ScSi in Pnma by r2SCAN -> maximum phonon energy 50 meV
Li$_{2}$VF$_{6}$ in P4$_{2}$/mnm by r2SCAN+U -> frequency of the highest phonon mode 709 cm-1, highest long-wavelength LO phonon frequency ω$_{LO}$ 709 cm-1, average phonon frequency 320 cm-1, Debye temp. (from avg. phonon frequency) 614 K, width of the widest forbidden frequency range between phonon bands 38 cm-1, E$_{ZPE}$ 59.6 meV atom⁻¹
CaTa$_{2}$O$_{3}$(PO$_{4}$)$_{2}$ in C2/c, valence-band holes by r2SCAN + SOC -> largest ratio of power factor to scattering time at room temperature 4.7 ×10¹⁰ W/(m K² s), largest ratio of power factor to scattering time at 600 K 6.8 ×10¹⁰ W/(m K² s), largest ratio of power factor to scattering time at 900 K 9.2 ×10¹⁰ W/(m K² s)
CaSn$_{2}$O$_{3}$ in Pnma by r2SCAN and r2SCAN+rVV10 -> high-frequency dielectric constant 5.55, vibrational part of the static dielectric constant 5.36, refractive index n 2.36, birefringence magnitude 0.083, sub-gap reflectivity R 0.163, α$_{e}$ 15.5 Å³ per formula unit
CaGa2O4 in P21/c by r2SCAN -> c$_{V}$(298 K) 0.544 J g⁻¹ K⁻¹
CoPS in Pbca by r2SCAN + SOC (remark: The undoped crystal's own electrons and holes change the coefficient by 10 μV/K or more up to 10¹⁸ per cm³ at 900 K, and the second set's often at heavier doping and lower temperature too. Those values hang on the gap, and on giving electrons and holes the same relaxation time. r2SCAN usually makes a gap too narrow. HSE06 gives these bands a gap of 1.88 eV) -> Seebeck tensor component S$_{aa}$ at 600 K without doping 394 μV/K, Seebeck tensor component S$_{aa}$ at 900 K without doping 125 μV/K, Seebeck tensor component S$_{bb}$ at 600 K without doping 529 μV/K, Seebeck tensor component S$_{bb}$ at 900 K without doping 348 μV/K, undoped c-axis Seebeck coefficient at 600 K 153 μV/K, undoped c-axis Seebeck coefficient at 900 K -41 μV/K
Sr$_{2}$Ca$_{2}$In$_{2}$N in I4$_{1}$/amd by r2SCAN -> a-axis resistivity at room temperature 46 μΩ cm, c-axis resistivity at room temperature 130 μΩ cm
CrNbSe$_{4}$S in P2$_{1}$/m, evaluated at temperature T = 600 K by r2SCAN+rVV10 -> median mean free path of heat-carrying phonons 17 nm, median group velocity of heat-carrying phonons 1.9 km s⁻¹, median lifetime of heat-carrying phonons 8.5 ps
monoclinic Gd$_{2}$W$_{3}$O$_{12}$, evaluated at temperature T = 600 K by r2SCAN -> lattice thermal conductivity (κ$_{l}$) along [100] 1.3 W/m-K, κ$_{L}$,b 1.3 W/m-K, κ$_{L}$ along c 1.2 W/m-K
CuS$_{2}$O$_{5}$ in C2/c by r2SCAN+rVV10 -> mean on-site interatomic force constant (IFC) for Cu 212 N/m, mean on-site interatomic force constant (IFC) for S 657 N/m, mean on-site interatomic force constant (IFC) for O 290 N/m
La2IrPt3Al4 in P-4m2 by PBEsol + SOC -> superconducting critical temperature T$_{c}$ at μ* = 0.10 1.9 K, superconducting critical temperature T$_{c}$ at μ* = 0.16 0.68 K
Ca3Ga2Si3O12 in Ia-3d by r2SCAN -> 1D u$_{rms}$(Ca) at 0 K 0.045 angstrom, 1D u$_{rms}$(Ga) at 0 K 0.035 angstrom, 1D u$_{rms}$(Si) at 0 K 0.039 angstrom, 1D u$_{rms}$(O) at 0 K 0.051 angstrom